Computed values

compound; space group; system; theory; remark; result
CsKMoOF5; Imm2; -; hybrid DFT (HSE06); -; volume per atom 20.7 Å³ per atom
NbCo₂Si; Fm-3m, No. 225; -; DFT (r2SCAN); -; "R at 589 nm 46.42 %; refractive index n (λ = 589 nm) 5.127; Im(ñ) at 589 nm 0.856; refractive index n (λ = 193 nm) 1.740; Im(ñ) at 193 nm 2.365"
Sc2TeS; P4/mmm; -; HSE12; -; "density of states N(E) averaged over approximately E_F ± 0.2 eV 0.427 states/eV per atom; mean Fermi velocity ⟨v_F⟩ 8.584 10⁵ m/s"
Ga₂Sb₄N₃P₃; P3m1, No. 156; using the Ga₂Al₄N₃P₃ cell parameters; DFT-PBEsol; -; calculated energy gap 0.00 eV
MgY₃Rh₃Zn₂; Amm2, No. 38; -; hybrid DFT (HSE06); doubtful: it includes the strain energy of another functional's geometry; enthalpy of formation -0.82 eV/atom
TaPt₃; Pmmn, No. 59; -; OFR2; -; enthalpy of formation -0.73 eV/atom
stannite Cu₂CdSnTe₄; -; -; B3PW91; -; calculated minimum vertical band gap 0.934 eV
NiAl3; Pmmm; +1.6% biaxial strain in the (001) plane, other dimensions held; SCAN; -; "density of states N(E) averaged over approximately E_F ± 0.2 eV 0.369 states/eV per atom; mean Fermi velocity ⟨v_F⟩ 8.148 10⁵ m/s; E(ε) − E(0) 6.069 meV atom⁻¹; average in-plane stress (tensile positive) 4.271 GPa"
germanium(IV) fluoride; C2/c, No. 15; biaxially strained by +1% in the (010) plane; HSE06+D3; -; "calculated minimum vertical band gap 8.355 eV; E(ε) − E(0) -0.615 meV atom⁻¹; average in-plane stress (tensile positive) 0.159 GPa"
MgZnPb; P6₃/mmc, No. 194; -; DFT (r2SCAN); -; enthalpy of formation 0.07 eV/atom
LiMgPtSb; F-43m, No. 216; -; rMS-RPBEl; -; volume per atom 17.1 Å³ per atom
Zr₇C₃N₄; R-3m, No. 166; -1% uniaxial deformation along [11-20]; DFT (r2SCAN); -; average transverse strain 0.215 %
AgPS₂; P4mm, No. 99; -; PBEsol+D3; without LO-TO splitting; highest Γ-point phonon frequency 488 cm^-1
BiCrCl₆; C2, No. 5; up-up-down spin configuration; HISS; -; "maximum site-projected spin moment 2.798 Bohr magnetons; E − E(FM start) -0.725 meV per Cr atom"
Sc₂CdS₄; Fd-3m, No. 227; -; DFT (LDA); -; m_e* 0.21 mₑ
SrZn₃Ga; I4mm, No. 107; biaxially strained by +1.5% in the (110) plane; MS2; -; density of states N(E) averaged over approximately E_F ± 0.2 eV 0.447 states/eV per atom